[r²SCAN+rVV10] α-quartz SiO₂(0001) with a surface F density of 9.7 nm⁻², etch step (*O)2SiF2 + H2O(g) → (*O)SiF2(OH) + *OH (H2O breaking the Si-O back bond), 1.44 nm² slab model (remark: charges from the smooth valence density): Bader effective charge of the reacting Si atom at the reaction's saddle point = 3.27 e, Bader effective charge of the reacting H atom at the reaction's saddle point = 0.67 e
[r²SCAN+rVV10] β-Si₃N₄(0001), surface coverage 6.0 NH₂ nm⁻² and 6.0 NH nm⁻², reaction N-SiH(NMe2)2* + N2H4 → N-SiH(NMe2)(NHNH2)* + HNMe2 (co-reactant's ligand exchange; following N-H* + SiH(NMe2)3 → N-SiH(NMe2)2* + HNMe2; the grafted Si is bonded to one NH of the surface), lateral cell area of 1.50 nm²: Bader partial charge of the reacting silicon atom at the transition state = 3.12 e, Bader partial charge of the reacting hydrogen atom at the transition state = 0.49 e